First-principles data

With DFT-r2SCAN, we obtain for Mn5FeRh6 in Immm a cell volume per atom of 13.9 Å³ per atom.